{"formula": "monoclinic Al2Ga3InN6", "sg": "C2", "xc": "DFT-LDA", "remark": "doubtful: it includes the strain energy of another functional's geometry", "enthalpy of formation [eV/atom]": -1.00}
{"formula": "rhombohedral AlLa2O6Ru", "sg": "R-3", "xc": "DFT (PBEsol)", "enthalpy of formation [eV/atom]": -2.77}
{"formula": "monoclinic As4BaGa2MgSr", "sg": "Cm", "xc": "DFT (PBEsol)", "enthalpy of formation [eV/atom]": -0.71}
{"formula": "monoclinic As2Cu3La3Mg3P4", "sg": "Cm", "xc": "DFT (PBEsol)", "enthalpy of formation [eV/atom]": -0.89}
{"formula": "Au2GaSn2", "sg": "Cmc21", "xc": "r²SCAN+SOC", "remark": "doubtful: it includes the strain energy of another functional's geometry", "enthalpy of formation [eV/atom]": -0.12}
{"formula": "monoclinic AgCl6InRb", "sg": "C2", "xc": "r²SCAN+D3(BJ)-ATM", "enthalpy of formation [eV/atom]": -1.33}
{"formula": "hexagonal AsAuN2Ti4", "sg": "P-6m2", "xc": "r²SCAN+D3(BJ)-ATM", "enthalpy of formation [eV/atom]": -1.35}
{"formula": "tetragonal Cu8In", "sg": "I4/mmm", "xc": "SOGGA", "enthalpy of formation [eV/atom]": 0.01}
{"formula": "monoclinic As3Au4Ba2PSr2", "sg": "C2", "xc": "HSE06 hybrid DFT", "enthalpy of formation [eV/atom]": -0.89}
{"formula": "orthorhombic Au8Cu6GaIn", "sg": "Cmmm", "xc": "TM", "remark": "doubtful: it includes the strain energy of another functional's geometry", "enthalpy of formation [eV/atom]": -0.08}
{"formula": "monoclinic Ba3Ga2Zn4", "sg": "C2/m", "xc": "MACE-MPA-0 (machine-learned potential)", "enthalpy of formation [eV/atom]": -0.27}
{"formula": "rhombohedral CoSe", "sg": "R-3m", "xc": "MACE-MPA-0 (machine-learned potential)", "remark": "doubtful: it includes the strain energy of another functional's geometry", "enthalpy of formation [eV/atom]": -0.25, "measured": "CoSe (P63/mmc): formation enthalpy -14.6 kcal/mol (298 K)"}